Ti2Al [P63/mmc], (10-10) surface, 15.6 Å film by DFT (PBEsol) -> theoretical band gap 0.00 eV